Simulation summary

optB88-vdW gives FeTe3 in P21/m a DOS near E_F (about ±0.2 eV) of 0.732 states/eV per atom. DFT-r2SCAN gives HfZr2O in C2 a DOS near E_F (about ±0.2 eV) of 0.588 states/eV per atom. DFT-PBEsol gives NiCu in P3m1 a DOS near E_F (about ±0.2 eV) of 1.147 states/eV per atom, an avg. Fermi velocity v_F of 2.506 10⁵ m/s, a spin polarization around the Fermi energy of -61.22 % and a largest single-site spin moment (m_max) of 0.424 μB. DFT-HSE06 gives Cu7In in Fm-3m a DOS near E_F (about ±0.2 eV) of 0.161 states/eV per atom. DFT-PBEsol gives TaNi in Pnma a DOS near E_F (about ±0.2 eV) of 0.795 states/eV per atom, a Voigt–Reuss–Hill shear modulus of 69.31 GPa, a Hill Young's modulus E_H of 189.1 GPa, a Voigt-Reuss-Hill Poisson ratio ν_VRH of 0.364, a longitudinal sound velocity v_l (polycrystalline) of 4.804 km/s and a polycrystalline shear wave velocity of 2.220 km/s. DFT-PBEsol predicts that CrFe5Al2 in I4/mmm (+2.4% [001] uniaxial strain) has a DOS near E_F (about ±0.2 eV) of 0.928 states/eV per atom, a spin polarization around the Fermi energy of 32.97 %, a largest single-site spin moment (m_max) of 2.182 μB, a MAE (positive for easy axis) of 0.010 meV per atom, a magnetocrystalline anisotropy energy density (positive for an easy axis) of 0.142 MJ/m³ and an orbital moment m_orb of the most strongly magnetic element of 0.021 μB. AM05 gives FeV2InN in P4/mmm a DOS near E_F (about ±0.2 eV) of 0.918 states/eV per atom, a spin polarization around the Fermi energy of -23.26 % and a largest single-site spin moment (m_max) of 1.771 μB. DFT-PBEsol predicts that La4SnSbTe2 in P2/m has a DOS near E_F (about ±0.2 eV) of 0.355 states/eV per atom, a Voigt–Reuss–Hill shear modulus of 29.75 GPa, a Hill Young's modulus E_H of 75.87 GPa, a Voigt-Reuss-Hill Poisson ratio ν_VRH of 0.275, a longitudinal sound velocity v_l (polycrystalline) of 3.833 km/s and a polycrystalline shear wave velocity of 2.135 km/s.